Calculated properties

Sc4ZrAg3 (P4/mmm), neutral vacancy on the Ag sublattice (14-fold site), 32-site supercell, all Δμ = 0 relative to the elemental phases by DFT-LDA (remark: doubtful: it includes the strain energy of another functional's geometry) -> ΔEf 1.8 eV
Sc3Hf9Al22Ga2 (P1), middle dopant–dopant configuration by DFT (PBEsol) (remark: doubtful: the reference from which the result counts may be unsound) -> E(pair) − E(isolated defects) -0.009 eV